Formula	Case	Theory	Remark	log10 surface reaction rate constant (s⁻¹, from the adsorbed state, 100 °C)	log10 surface reaction rate constant (s⁻¹, from the adsorbed state, 200 °C)	log10 surface reaction rate constant (s⁻¹, from the adsorbed state, 300 °C)	log10 surface reaction rate constant (s⁻¹, from the adsorbed state, 400 °C)
SiO2(101) (α-cristobalite, 4.9 single silanols/nm²)	reaction O-GaMe2* + iPrOH → O-GaMe(OiPr)* + CH4 (co-reactant's ligand exchange; following O-H* + GaMe3 → O-GaMe2* + CH4; the grafted Ga is bonded to one O and one OH of the surface), lateral cell size 1.63 nm²	transition-state theory on r2SCAN+rVV10	this method missed its lab check on barriers	-0.3	2.5	4.3	5.6